First-principles data

| Formula | Space group | System | Theory | Result |
|---|---|---|---|---|
| hexagonal HgZnS2 | No. 186 | uniaxially strained by +2.25% along [1-100], zero transverse strain | r2SCAN | average nearest-neighbour interatomic distance 2.402 Å; smallest first-neighbour distance of sulfur 2.324 Å; maximum distance from S to its first-shell neighbors 2.556 Å |
| monoclinic W2V2S5Te3 | No. 8 | under biaxial strain of +2.4% in the (100) plane, other dimensions fixed | r2SCAN+D3(BJ) | average nearest-neighbour interatomic distance 2.461 Å; smallest first-neighbour distance of tellurium 2.713 Å; maximum distance from Te to its first-shell neighbors 2.756 Å |
| WMo3S4Te4 | P3m1 | -2.25% uniaxial strain along [11-20], other dimensions held | rev-vdW-DF2 | average nearest-neighbour interatomic distance 2.546 Å; smallest first-neighbour distance of sulfur 2.419 Å; maximum distance from S to its first-shell neighbors 2.457 Å |
| In2GaAlO6 | Cm | +4.5% biaxial strain in the (001) plane, other dimensions held | PBEsol | average nearest-neighbour interatomic distance 1.985 Å; smallest first-neighbour distance of indium 2.051 Å; maximum distance from In to its first-shell neighbors 2.296 Å |
| PbNb2S6 | - | nanosheet | PBEsol | average nearest-neighbour interatomic distance 2.507 Å; out-of-plane distance between the outermost atoms 3.916 Å; unit-cell parameter a 3.213 Å; unit cell dimension b 20.46 Å; mean distance between the lead site and the 4 closest atoms 2.867 Å |
| trigonal MoSi4C5 | No. 156 | uniaxially strained by +3% along [0001], zero transverse strain | PBEsol | average nearest-neighbour interatomic distance 1.912 Å; smallest first-neighbour distance of molybdenum 2.027 Å; maximum distance from Mo to its first-shell neighbors 2.151 Å |
| SnTiSe3Te | - | sheet | PBEsol | average nearest-neighbour interatomic distance 2.610 Å; out-of-plane distance between the outermost atoms 3.426 Å; unit-cell parameter a 3.586 Å; unit cell dimension b 6.765 Å; mean distance between the tin site and the 6 closest atoms 2.799 Å |
| NbSnSe2Te2 | - | sheet, +4.8% biaxial strain in its plane | PBE | average nearest-neighbour interatomic distance 2.716 Å; out-of-plane distance between the outermost atoms 3.131 Å; smallest first-neighbour distance of selenium 2.480 Å; maximum distance from Se to its first-shell neighbors 2.556 Å |
| TaGe2 | P6222 | +1% uniaxial strain along [0001], other dimensions held | r2SCAN | average nearest-neighbour interatomic distance 2.679 Å; smallest first-neighbour distance of germanium 2.672 Å; maximum distance from Ge to its first-shell neighbors 2.896 Å |
| Sc2RuBiO6 | R3 | +1.5% biaxial strain in the (0001) plane, other dimensions held | PBE | average nearest-neighbour interatomic distance 2.098 Å; smallest first-neighbour distance of scandium 2.078 Å; maximum distance from Sc to its first-shell neighbors 2.288 Å |
| orthorhombic AuCuSn2 | No. 58 | uniaxially strained by +2% along [001], zero transverse strain | PBE | average nearest-neighbour interatomic distance 2.736 Å; smallest first-neighbour distance of gold 2.665 Å; maximum distance from Au to its first-shell neighbors 2.893 Å |
| trigonal VW3CN3 | No. 156 | +1.5% [11-20]/[1-100] shear strain | PBEsol | average nearest-neighbour interatomic distance 2.140 Å; smallest first-neighbour distance of tungsten 2.140 Å; maximum distance from W to its first-shell neighbors 2.194 Å |
| monoclinic Rb4ZnHgCl8 | No. 6 | constrained to the Cs4ZnHgCl8 lattice | r2SCAN | average nearest-neighbour interatomic distance 2.675 Å; avg. 1NN shell distance (Rb site) 3.644 Å |
| PtRh2Ni3Al6 | Pmm2 | +4.5% biaxial strain in the (100) plane, other dimensions held | PBEsol | average nearest-neighbour interatomic distance 2.604 Å; smallest first-neighbour distance of rhodium 2.616 Å; maximum distance from Rh to its first-shell neighbors 3.156 Å |
| monoclinic La3Re2O10 | No. 12 | under biaxial strain of -2.25% in the (001) plane, other dimensions fixed | PBE | average nearest-neighbour interatomic distance 2.024 Å; smallest first-neighbour distance of oxygen 1.880 Å; maximum distance from O to its first-shell neighbors 2.042 Å |
| monoclinic Ge2As2S2Te3 | No. 8 | constrained to the Ge2Sb2S2Te3 lattice | r2SCAN | average nearest-neighbour interatomic distance 2.459 Å; mean distance between the arsenic site and the 6 closest atoms 2.970 Å |